Simulation summary

Formula	Space group	Case	Theory	Result
NbWTe4	-	ultrathin sheet, +1% in-plane biaxial strain	GGA-PBE	lowest ω_opt(Γ) (< 0 if imaginary) 66.31 cm⁻¹
TiGe3O8	C2/m	+2% biaxial strain in the (010) plane, other dimensions held	GGA-PBE	average electron effective mass 1.18 m₀
Fe5CoNi2B8	Pm	-2% uniaxial strain parallel to [100]	GGA-PBEsol	total magnetic moment per atom 0.2 μ_B/atom
ordered Ta0.5Nb0.5V2	F-43m	fixed TaNbCr4 cell	r²SCAN	D(E) averaged from about 0.2 eV below to about 0.2 eV above EF 1.308 states/eV per atom